At the HSE06 hybrid DFT level, Mo5Mn (space group Cmmm) (remark: not the ground state) shows a density of states within about 0.2 eV of the Fermi energy of 0.557 states/eV per atom, a spin polarization near the Fermi level of 36.75 %, a VRH shear modulus G of 97.63 GPa, a polycrystalline Young's modulus (Hill) of 256.6 GPa, a largest local spin magnetic moment μ_spin of 3.975 Bohr magnetons and a Voigt-Reuss-Hill Poisson ratio ν_VRH of 0.314.
According to TPSS, Ni2Al3 (space group P-3m1) (on the lattice of Rh2Al3) has a density of states within about 0.2 eV of the Fermi energy of 0.291 states/eV per atom.
At the AM05 level, ZnAgPtPd (space group I4/mmm) shows a density of states within about 0.2 eV of the Fermi energy of 0.348 states/eV per atom.
At the DFT-LDA level, MnTiSb (space group P4/nmm) (+2.25% shear deformation between [001] and [100]) shows a density of states within about 0.2 eV of the Fermi energy of 0.535 states/eV per atom.
At the v2-sregTM level, TlHf2C (space group P6_3/mmc) ([0001] axis strained uniaxially by +1.5%) shows a density of states within about 0.2 eV of the Fermi energy of 0.240 states/eV per atom.
At the DFT-LDA level, Co3W (space group Pm-3n) shows a density of states within about 0.2 eV of the Fermi energy of 1.240 states/eV per atom, a spin polarization near the Fermi level of -73.31 % and a largest local spin magnetic moment μ_spin of 0.901 Bohr magnetons.
According to LAK, RuCrV2N4 (space group P3m1) ([1-100] axis strained uniaxially by -3.6%) has a density of states within about 0.2 eV of the Fermi energy of 0.557 states/eV per atom.
At the OFR2 level, PtPdRhZr (space group Pmmm) shows a density of states within about 0.2 eV of the Fermi energy of 0.747 states/eV per atom and an average band velocity magnitude at EF of 3.374 10⁵ m/s.
According to HSE06 hybrid DFT, ordered Ta0.5Nb0.5Sn2 (space group I422) (+4.5% (110) biaxial strain) has a density of states within about 0.2 eV of the Fermi energy of 0.466 states/eV per atom, a ΔE vs. the undeformed cell of 55.72 meV per atom and a mean in-plane stress σ∥ (positive = tensile) of 8.128 GPa.
According to rMS-RPBEl, Nb4Sn3 (space group I4/mmm) has a density of states within about 0.2 eV of the Fermi energy of 0.650 states/eV per atom.
According to DFT (PBEsol), Hg2Ca3AsP3 (space group Cm) has a density of states within about 0.2 eV of the Fermi energy of 0.097 states/eV per atom.
At the WC level, AgLaSe (space group P4/nmm) shows a density of states within about 0.2 eV of the Fermi energy of 0.184 states/eV per atom.
According to DFT (PBEsol), FeRhCaAsP (space group Imm2) (+0.75% shear deformation between [010] and [001]) (remark: doubtful: it relaxed to a cell whose proportions differ from the given one's by over 8%) has a density of states within about 0.2 eV of the Fermi energy of 0.485 states/eV per atom, a ΔE vs. the undeformed cell of 0.162 meV per atom and a shear stress of 0.471 GPa.
At the r2SCAN meta-GGA level, IrTi (space group P4/mmm) ([110] axis strained uniaxially by -1.6%) shows a density of states within about 0.2 eV of the Fermi energy of 0.875 states/eV per atom, an average band velocity magnitude at EF of 4.562 10⁵ m/s, a ΔE vs. the undeformed cell of 2.120 meV per atom and a σ_uniaxial (tensile > 0) of -2.997 GPa.
According to DFT (PBEsol), Pb3Cd3LaCe (space group P-4m2) (+2.4% (100) biaxial strain) has a density of states within about 0.2 eV of the Fermi energy of 1.392 states/eV per atom, a ΔE vs. the undeformed cell of 7.592 meV per atom and a mean in-plane stress σ∥ (positive = tensile) of 1.853 GPa.
According to SOGGA, Ni5Mn3 (space group Cmmm) ([010] axis strained uniaxially by -2%) has a density of states within about 0.2 eV of the Fermi energy of 0.879 states/eV per atom, a spin polarization near the Fermi level of 18.84 % and a largest local spin magnetic moment μ_spin of 3.262 Bohr magnetons.
At the DFT (PBEsol) level, Ru3ZnSi2 (space group P4/mmm) (at 6 GPa) shows a density of states within about 0.2 eV of the Fermi energy of 0.616 states/eV per atom.
According to WC+SOC, Hg2ZrSb (space group I-4m2) (-2.4% (001) biaxial strain) has a density of states within about 0.2 eV of the Fermi energy of 0.459 states/eV per atom and an average band velocity magnitude at EF of 4.649 10⁵ m/s.
According to DFT-LDA, indium (In) (space group Im-3m) has a density of states within about 0.2 eV of the Fermi energy of 0.437 states/eV per atom, an elastic stiffness c11 of 48.27 GPa, an elastic stiffness c12 of 51.93 GPa and an elastic stiffness c44 of 11.79 GPa.
According to rev-vdW-DF2, Ir3MoNb4 (space group I4/mmm) has a density of states within about 0.2 eV of the Fermi energy of 1.052 states/eV per atom.
According to DFT (PBEsol), Li2Al (space group Cmcm) (on the lattice of Ti2Al) (remark: doubtful: a control may not isolate what it is meant to, or may not be quite as described) has a density of states within about 0.2 eV of the Fermi energy of 0.343 states/eV per atom.
At the r2SCAN+rVV10 level, Ni4SnSb (space group P4mm) (+1.5% shear strain between [001] and [110]) shows a density of states within about 0.2 eV of the Fermi energy of 0.646 states/eV per atom, a ΔE vs. the undeformed cell of 0.458 meV per atom and a shear stress of 0.688 GPa.
At the DFT (PBEsol) level, Cu2SrGeSb2 (space group P-3m1) ((0001)-plane biaxial strain: +2%, cell clamped out of plane) shows a density of states within about 0.2 eV of the Fermi energy of 0.155 states/eV per atom, a ΔE vs. the undeformed cell of 8.791 meV per atom and a mean in-plane stress σ∥ (positive = tensile) of 3.061 GPa.
According to DFT-LDA, WVS2Se2 (space group P-6m2) has a density of states within about 0.2 eV of the Fermi energy of 0.570 states/eV per atom, a spin polarization near the Fermi level of -19.52 % and a largest local spin magnetic moment μ_spin of 0.388 Bohr magnetons.